[PBEsol ΔSCF on r2SCAN+rVV10 geometries] O-covered Ir(111) (0.25 ML, fcc sites, 2×2), surface Ir atom (bonded to 9 Ir, and to Cl and Mo of the adsorbate; 1.1 Å below the adsorbate-free surface's top heavy atom) beside reacted MoCl5 (split into Cl4Mo (on Ir and O) and Cl (on Ir)), coverage 0.98 per nm² (remark: its lab check passed, but had no case like this; other products may be lower): core-level Ir 4f7/2 binding energy (from the Fermi level, calibrated to one measured line) = 60.49 eV, core-level Ir 4f7/2 binding-energy shift (relative to the substrate's own line) = -0.32 eV